Calculated properties

compound, symmetry, method, formation energy [eV per atom]
GaNbTe, P4/nmm, r²SCAN+rVV10, -0.41
Cs2K8U5O20, "Pmmn, No. 59", r²SCAN+rVV10, -2.86
TiMoReAl, "F-43m, No. 216", GGA-PBE, -0.08
LaZr2Si2, "Cmmm, No. 65", r²SCAN, -0.61
Y3GeC, "Pm-3m, No. 221", r²SCAN, -0.66
BaSn2S5, "Pccn, No. 56", r²SCAN+rVV10, -1.05
Te3I4Br4, C2/m, optB86b-vdW, -0.16
CdSnTeO6, P312, HSE, -1.08